First-principles data

Compound, Space group, Case, Functional, Remark, Result
amorphous InGaZnO4, -, "O atom (bonded to 2 Ga and 1 Zn; 2.80 Å from the defect) at an O vacancy (charge 0; the missing O was bonded to 1 In and 3 Ga; nearest metals Ga at 1.8 Å, Ga at 2.3 Å, Ga at 2.3 Å, In at 2.4 Å and Ga at 3.6 Å)", LAK on r2SCAN geometries, such values missed their lab check; a learned potential made the glass; it may ionize in a larger cell, NQCC C_Q for ¹⁷O 4.91 MHz
quartz (silica), P3221, rhenium-for-silicon substitution (Re_Si), DD-RSH-CAM, "spin-orbit coupling matters here, and is left out; less sure for a partly filled d or f shell; the carriers may be the host's own; a charge may not be stable; the host's gap may be too wide", (+3/+2) defect level above the top of the valence band 1.15 eV; (+3/+2) defect level below the bottom of the conduction band 9.77 eV